1. a-In-Zn-O (cation ratio In:Zn = 5:1), O atom (bonded to 4 In; 3.51 Å from the defect) at an O vacancy with one H 3.4 Å away (charge -1; as H on metal; the missing O was bonded to 3 In and 1 Zn; the metals nearest to the vacant site are In at 1.7 Å, In at 2.0 Å, In at 2.4 Å, In at 2.5 Å and Zn at 3.7 Å): HSE06 on r2SCAN geometries (remark: such values missed their lab check; a learned potential made the glass; the structure isn't a minimum in HSE06; it may ionize in a larger cell; metals trap two of the electrons, and in HSE06 such forms are almost never as stable as charge +1) NQCC C_Q for ¹⁷O 2.94 MHz
2. amorphous In-Ga oxide (In:Ga = 1:5), O atom (bonded to 1 In and 2 Ga at 1.85 to 2.07 Å), defect-free, quenched sample 6: r2SCAN with semicore states (remark: such values missed their lab check; a learned potential made the glass) NQCC C_Q for ¹⁷O 5.95 MHz
3. a-In-Ga-O (cation ratio In:Ga = 1:2), O atom (bonded to 1 In and 2 Ga at 1.82 to 2.10 Å), quenched structure 5, no defects: LAK on r2SCAN geometries (remark: such values missed their lab check; a learned potential made the glass) NQCC C_Q for ¹⁷O 5.77 MHz
4. amorphous form of Ga2O3, O atom (bonded to 3 Ga; 2.99 Å from the defect) at interstitial H (charge -1; as a hydroxyl; nearest metals Ga at 2.5 Å, Ga at 2.6 Å, Ga at 3.1 Å, Ga at 3.1 Å and Ga at 3.2 Å): r²SCAN (remark: such values missed their lab check; a learned potential made the glass; metals trap two of the electrons; includes a lasting rearrangement of the glass) NQCC C_Q for ¹⁷O 4.79 MHz, asymmetry parameter of the nuclear quadrupole interaction 0.46
5. a-In-Zn-O (cation ratio In:Zn = 2:1), O atom (bonded to 3 In and 1 Zn; 2.92 Å from the defect) at interstitial H (charge +1; as a hydroxyl; nearest metals Zn at 2.4 Å, In at 2.5 Å, In at 2.6 Å, In at 2.7 Å and Zn at 2.8 Å): HSE06 on r2SCAN geometries (remark: such values missed their lab check; a learned potential made the glass) NQCC C_Q for ¹⁷O 1.41 MHz
6. a-Ga-Zn-O (cation ratio Ga:Zn = 5:1), O atom (bonded to 3 Ga; 3.35 Å from the defect) at an O vacancy holding two H (charge +2; as one H on metal and a hydroxyl; the missing O was bonded to 2 Ga and 1 Zn; nearest metals Ga at 1.8 Å, Ga at 2.1 Å, Zn at 2.5 Å, Ga at 2.9 Å and Ga at 3.1 Å): r²SCAN (remark: such values missed their lab check; a learned potential made the glass) NQCC C_Q for ¹⁷O 4.49 MHz, asymmetry parameter of the nuclear quadrupole interaction 0.82
7. amorphous InGaZnO_x (In/Ga/Zn molar ratio 2/1/2), O atom (bonded to 2 In and 2 Zn at 1.92 to 2.21 Å), quenched structure 7, no defects: LAK on r2SCAN geometries (remark: such values missed their lab check; a learned potential made the glass) NQCC C_Q for ¹⁷O -2.91 MHz
8. amorphous Ga-Zn oxide (Ga:Zn = 1:5), O atom (bonded to 1 Ga and 2 Zn; 2.95 Å from the defect) at an O vacancy holding one H (charge +1; as H on metal; the missing O was bonded to 1 Ga and 2 Zn; nearest metals Zn at 1.7 Å, Zn at 1.8 Å, Ga at 2.9 Å, Zn at 3.0 Å and Zn at 3.5 Å): HSE06 on r2SCAN geometries (remark: such values missed their lab check; a learned potential made the glass) NQCC C_Q for ¹⁷O 4.69 MHz
9. amorphous In-Ga oxide (In:Ga = 1:1), O atom (bonded to 3 In and 1 Ga; 3.17 Å from the defect) at interstitial H (charge -1; as H on metal; nearest metals In at 1.8 Å, In at 2.1 Å, Ga at 2.7 Å, In at 3.2 Å and Ga at 3.4 Å): r²SCAN (remark: such values missed their lab check; a learned potential made the glass; usually not the lowest form at this charge; includes a lasting rearrangement of the glass) NQCC C_Q for ¹⁷O 2.42 MHz, asymmetry parameter of the nuclear quadrupole interaction 0.66
10. a-Ga-Zn-O (cation ratio Ga:Zn = 1:1), O atom (bonded to 1 Ga and 2 Zn at 1.81 to 1.93 Å), quenched structure 3, no defects: r2SCAN with semicore states (remark: such values missed their lab check; a learned potential made the glass; the sign means little, as η is near 1) NQCC C_Q for ¹⁷O 4.77 MHz
11. a-Ga-Zn-O (cation ratio Ga:Zn = 2:1), O atom (bonded to 1 Ga and 2 Zn; 3.91 Å from the defect) at interstitial H (charge +1; as a hydroxyl; nearest metals Ga at 2.3 Å, Ga at 2.6 Å, Ga at 2.7 Å, Ga at 3.1 Å and Ga at 3.3 Å): HSE06 on r2SCAN geometries (remark: such values missed their lab check; a learned potential made the glass; includes a lasting rearrangement of the glass) NQCC C_Q for ¹⁷O 3.89 MHz
12. amorphous In-Ga-Zn oxide (In:Ga:Zn = 4:1:1), O atom (bonded to 3 In and 1 Ga at 1.87 to 2.45 Å), defect-free, quenched sample 7: LAK on r2SCAN geometries (remark: such values missed their lab check; a learned potential made the glass) NQCC C_Q for ¹⁷O 3.02 MHz